PBEsol ΔSCF on HSE06 geometries predicts that an O atom (bonded to 1 Al at 1.81 Å and 2 Hf at 2.16 to 2.33 Å; bonded to the added Al; 1.9 Å into the monoclinic HfO2 from the interface) at an O vacancy with 2 Al in place of 2 Hf beside it (charge 0; 1.3 Å into the monoclinic HfO2 from the interface) in a stack of monoclinic HfO₂(001) slab supported on non-crystalline SiO₂ (remark: atoms' shifts narrowly missed their lab check; one small model of the interface) has a defect-induced shift in the O 1s binding energy of the same atom of -0.10 eV, an O 1s chemical shift due to initial-state effects, relative to the same atom in the defect-free system of -0.23 eV and a final-state term of ΔEB(O 1s) relative to the same atom in the defect-free model of 0.13 eV.
r²SCAN on r²SCAN+rVV10 geometries predicts that an F atom (in C5HF6O2; bonded to C, and to Y of the surface) of reacted hexafluoroacetylacetone (enol) (split into C5HF6O2 (on Y) and H (on O)) on clean Y₂O₃(111) (bixbyite, space group Ia-3) (coverage 0.52 × 10¹⁴ cm⁻²) (remark: other products may be lower) has an initial-state Bader charge of F (no core hole) of -0.68 e, a q_Bader(F) with the core hole (hole charge included) of 0.04 e and a Bader electron gain ΔN of the adsorbate in response to core ionization (overestimates the transferred charge) of 0.11.
r²SCAN gives the (Mg_{Hf}–Si_{Hf}) defect complex in ferroelectric orthorhombic HfO₂ (charge -3, C1 symmetry, local vibrational mode: the 2nd highest of 2, mainly a stretch of O-Si) (remark: its lab check passed, but had no case like this; may lie within the host's longitudinal optical band) a vibrational frequency in the harmonic approximation of 818 cm^-1 and a harmonic LVM frequency ω with ³⁰Si instead of ²⁸Si as the defect Si atom of 811 cm^-1.
PBEsol on HSE06 geometries predicts that the (Mg_{Si}–Oᵢ) defect complex in 4H-CSi (P6₃mc, no. 186) (4H polytype, charge +1, spin 1/2, on the quasi-cubic site of Si, about C1 symmetry, nucleus: C with 4 Si at 1.87 to 1.90 Å, 2.85 Å from the atom with the most spin) has a ¹³C isotropic hyperfine parameter a_iso of 7.60 MHz, a b(¹³C) (where A∥ = a + 2b) of 6.24 MHz and a spin density integrated over the atom's Voronoi cell of 0.058 electrons.
r²SCAN+rVV10 on rev-vdW-DF2 geometries gives an ordered monolayer of the phosphonic acid C18H39O3P (R-PO(OH)2 → RPO3H* + H*, R = octadecyl, H* on a surface anion) on adsorbate-free monoclinic ZrO₂(001) surface (remark: this kind of calculation missed its lab check; at one density or more, includes a rearrangement of the surface; at one density or more, protons moved, so the layer isn't quite the equation's product) a packing density with the lower energy per molecule (2.48 vs. 3.73) of 2.48 molecules/nm².
r²SCAN predicts that the (O_{F}–Fᵢ) defect complex in CaF₂ (Fm-3m, no. 225) (charge 0, atom: O with 1 F at 1.48 Å and 4 Ca at 2.38 to 2.67 Å, part of the defect) (remark: the ground state's spin is unsure) has a ground-state partial charge on oxygen from Bader analysis of -0.54 e.
r²SCAN+rVV10 predicts that the etch step (*O)SiF3 + *Si-F → *O-*Si + SiF4(g), where the two that stay were already bonded before the step (SiF4 leaving, with a neighbour's F; once the site has reacted with 1 HF) on a-SiO₂ surface at a coverage of 4.1 F nm⁻² (at the Si atom initially coordinated to three F at 1.56, 1.57 and 1.57 Å and one O at 1.61 Å, breaking the 1.61 Å bond, 1.45 nm² supercell) (remark: one patch of a glass that a learned potential made; one site of one small amorphous model; the saddle covers only part of the step; the saddle may be that of another motion; the surface is metastable, as it has a lower form) has a dipole change Δμ per cell along the outward surface normal (TS minus starting surface) of 0.44 e Å.
HSE06 on r²SCAN geometries predicts that an O atom (bonded to 1 Ga and 2 Zn; 3.21 Å from the defect) at an O vacancy holding one H (charge +1; as H on metal; the missing O was bonded to 2 Ga and 1 Zn; nearest metals Ga at 1.8 Å, Ga at 2.2 Å, Zn at 2.4 Å, Ga at 2.9 Å and Ga at 3.1 Å) in amorphous GaZnO_x (Ga/Zn = 5/1) (remark: such values missed their lab check; a learned potential made the glass) has an electric quadrupole coupling constant C_Q of the O-17 nucleus of 5.09 MHz.
r²SCAN gives an O vacancy near the interface of HfO2/SiO2 on Si0.75Ge0.25(001) strained to Si (0.7 Å into the amorphous SiO2 from interface 1, the upper (001) face of Si0.75Ge0.25 against SiO2, total charge 0, reaction: Si-Si + HF → Si-F + H-Si) (remark: one path at one site in one model; not checked against measurements) an energy of the initial state with respect to the neutral site plus free HF of -0.31 eV and a ΔETS vs. neutral site + HF(g) of 0.79 eV.
optB88-vdW//rev-vdW-DF2 gives BH₂OC(CH₃)(CHC(CH₃)(O))* → BHOC(CH₃)(CHC(CH₃)(O))* + H* on Ir(211) (remark: the same calculation in rev-vdW-DF2 missed its lab check; a bond is so stretched that an adsorbate may be little more than its pieces; a lower, chelated state may have been missed; the path may not begin at the reactant's pose; no saddle, as the path falls straight to the products) a proposed-path barrier height above the adsorbed initial state of 0.11 eV.
optB88-vdW//rev-vdW-DF2 predicts that the reaction SiH2Cl2* → SiH2Cl* + Cl* on Ni-terminated δ-Ni2Si(100) (axes b < a < c) precovered with 13.4 Si per nm² (1.05 nm² cell) (remark: not checked against measurements; the surface itself rearranges) has a surface reaction energy ΔE, each adsorbate in its own cell of -1.27 eV.
HISS predicts that B_{Ge} in alpha-quartz GeO₂ (P3₁21, no. 152) (spin-polarized, total moment 2 μB at charge state +1 and 1 μB at charge state 0, not the lowest-energy structure but a metastable one at charge state 0) (remark: the same atoms are lower as another defect; the carrier changes its orbital on the way; a real capture probably passes through an excited state; from an extrapolated curve; such barriers missed their lab check, and real ones can be far lower) has a ΔEb for hole capture, q = 0 (classical, from potential energy curves along the configuration coordinate) of 0.06 eV.
rev-vdW-DF2 gives the reaction Ni(acac)2* → Ni(CH3C(O)CHC(CH2)O)(acac)* + H* on Ni/Si-terminated NiSi(111) precovered with 5.2 Cl per nm² (1.54 nm² cell, acac: acetylacetonate) (remark: this method missed its lab check on clean surfaces' barriers; the layer rearranges into a higher form than its reference, and a lower one may exist; the search may have missed a lower arrangement of the layer; it binds differently on the clean surface) a ΔETS relative to the clean surface (gas-phase reference for both) of 2.06 eV.
PBEsol gives Al diffusion along the coincidence interface of Ru(0001) with Si-terminated 3C-SiC(111) (commensurate 4:3 interface supercell, rotated 30°, SiC strained 1.4%/1.4%) (remark: the same calculation in r2SCAN missed its lab check; an idealized interface; metastable, as the host can rebuild around the defect) a segregation energy relative to the most stable site in bulk Ru (negative = favourable) of -0.58 eV.
HSE06 ΔSCF predicts that a Ga atom (bonded to 4 O at 1.85 to 1.87 Å; 3.8 Å from the defect's centre; 3.6 Å into the amorphous In3GaZn2O8 from the interface) at an O vacancy with added 2 H (charge +2; 1.3 Å into the amorphous In3GaZn2O8 from the interface) in a stack of HfO₂ on In₃GaZn₂O₈ (both amorphous) (remark: atoms' shifts narrowly missed their lab check; one small model of the interface) has a gallium 2p binding energy minus its average over the interior of the amorphous In₃GaZn₂O₈ lacking the defect of 0.87 eV.
LAK on r²SCAN+rVV10 geometries gives 2H-MoSe₂ (P63/mmc) with 6.25% of the Se atoms replaced by Cl (2.0×10²¹ cm⁻³) (bulk layered host, neutral dopants in periodic supercell geometry, lattice held at undoped r2SCAN+rVV10 values, site sym. 3m, w/o SOC) (remark: not checked against measurements; another form is close in energy, and other methods may prefer it; its carriers are neither clearly free nor bound) a calculated average position of the spin-majority impurity-derived gap band with respect to the valence band top of 0.84 eV, a calculated E_min − E_VBM for the majority-spin impurity band in the gap of 0.49 eV, a calculated top of the spin-up (majority) in-gap impurity band, referenced to the valence band top of 1.26 eV, an electron filling of the in-gap majority-spin dopant band of 84 %, a Cl-projected weight of the in-gap impurity band (majority spin) of 6 % and a total projected weight on Cl's neighbors of the in-gap impurity states in the majority spin channel of 81 %.